Formula & Space group & Theory & Remark & Result \\
\hline
SbPSe & Immm, no. 71 & SevenNet-0 (machine-learned potential) & - & ΔEf 0.1 eV atom⁻¹ \\
thorium osmium hydride (ThOsH6) & R-3m, no. 166 & PBEsol0 & - & lowest zone-center optical phonon frequency (negative if imaginary) 66.72 cm^-1 \\
FeBiO4 & Cmmm & r²SCAN+rVV10 & - & volume per atom 12 Å^3/atom \\
copper bismuth sulfide (CuBiS2) & I-42d, no. 122 & DFT-HSE06 & without LO-TO splitting & highest optical phonon frequency at Γ 280 cm^-1 \\